Task: estimate the r2SCAN with spin–orbit coupling result for valence-band holes in monoclinic GeO5Sc2 (C2/c, No. 15).
Answer: thermoelectric power at 600 K and a carrier density of 1e+21 cm⁻³ 125 μV K⁻¹